Simulation summary

CV$_{2}$ (P$\bar{3}$m1, No. 164) by DFT-PBEsol → average DOS within approximately ±0.2 eV of the Fermi level 0.529 states/eV per atom
Ni$_{7}$Ge (Fm$\bar{3}$m, No. 225), +3.6% biaxial strain in the (001) plane by MS1 → average DOS within approximately ±0.2 eV of the Fermi level 0.852 states/eV per atom, spin polarisation near the Fermi level -56.49 %, largest local spin magnetic moment μ$_{spin}$ 0.939 Bohr magnetons
Ru$_{3}$IrNi$_{2}$ (P3m1, No. 156) by WC → average DOS within approximately ±0.2 eV of the Fermi level 1.278 states/eV per atom
Ti$_{2}$Si$_{2}$TeSe (P4mm, No. 99), on the lattice of Zr2Si2TeSe by LDA+SOC (remark: doubtful: a control may not isolate what it is meant to, or may not be quite as described) → average DOS within approximately ±0.2 eV of the Fermi level 0.258 states/eV per atom